NaMg3Hg2 (space group Pmma, No. 51)
functional: DFT (r2SCAN)
volume per atom: 22 Å^3/atom

BiAs (space group R3m, No. 160)
functional: r²SCAN+D4
volume per atom: 28 Å^3/atom

BaCu(AsO4)F (space group P212121, No. 19)
functional: r²SCAN+U
volume per atom: 14 Å^3/atom

Hf6C5 (space group C2/m)
functional: DFT (r2SCAN)
volume per atom: 14 Å^3/atom

Ti2SiAsTe2 (space group P-4m2, No. 115)
functional: r²SCAN+rVV10
volume per atom: 21 Å^3/atom

Cu2BeSiTe4 (space group I-42m, No. 121)
functional: HSEsol
volume per atom: 24 Å^3/atom

Ruddlesden-Popper Ca3Ti2O7
functional: HSE06+D3
volume per atom: 12 Å^3/atom

Ti2NbAl5 (space group I4/mmm, No. 139)
functional: DFT (r2SCAN)
volume per atom: 16 Å^3/atom

ordered HgSe0.5S0.5 (space group P3m1, No. 156)
functional: r²SCAN+rVV10
volume per atom: 27 Å^3/atom

NaNi2IO6 (space group R-3, No. 148)
functional: r²SCAN+U
volume per atom: 13 Å^3/atom

Er2CuGa (space group P4/mmm)
functional: DFT (r2SCAN)
volume per atom: 21 Å^3/atom

CsSn6Te8 (space group C2/m)
functional: r²SCAN+rVV10
volume per atom: 36 Å^3/atom

Fe5Ir3 (space group Cmmm)
functional: r²SCAN+rVV10
volume per atom: 13 Å^3/atom

CaBeSn2As4 (space group I-4, No. 82)
functional: r²SCAN+rVV10
volume per atom: 27 Å^3/atom

Y2ScN3 (space group C2/m)
functional: B3LYP
volume per atom: 14 Å^3/atom

CaAu8Bi3 (space group R3m, No. 160)
functional: r²SCAN+rVV10
volume per atom: 21 Å^3/atom